Computed values

gaseous Li(allyl), name: (allyl)lithium | CCSD(T)//ωB97X-D3(BJ) (remark: not checked against measurements; more diffuse functions might bind the anion more) | adiabatic electron affinity (AEA): 0.23 eV | vertical photodetachment energy of the anion: 0.23 eV